Simulation summary

r²SCAN+rVV10 gives a surface Zr atom (bonded to 6 O, and to N of the adsorbate; 0.8 Å below the adsorbate-free surface's top heavy atom) beside intact adsorbed SiMe2(NMe2)2 on bare monoclinic ZrO2(-111) (coverage 0.75 per nm²) a shortest bond length Zr-O of 2.01 Å, a longest bond length Zr-O of 2.29 Å and a bond length Zr-N (to the adsorbate) of 2.54 Å.